Q: What does HSE06 give for Nb on W's site beside an adatom of H in free-standing monolayer 2H-WS2 (remark: the same atoms are lower as another defect; not checked against measurements)?
A: The complex binding energy (neutral defects, positive means attraction) is 1.80 eV.

Task: estimate the r2SCAN+rVV10 result for Ta_Mo with an adjacent S vacancy in freestanding single-layer 2H-MoS2 (remark: not checked against measurements).
Answer: complex binding energy (neutral defects, positive means attraction) 0.13 eV

Task: estimate the r2SCAN+rVV10 result for Nb on W's site beside N on Se's site in free-standing monolayer 2H-WSe2 (remark: not checked against measurements).
Answer: complex binding energy (neutral defects, positive means attraction) 0.26 eV

Task: estimate the rev-vdW-DF2 result for V_MoV_Te vacancy complex on adjacent sites in freestanding monolayer 2H-MoTe2 (remark: not checked against measurements).
Answer: complex binding energy (neutral defects, positive means attraction) 1.92 eV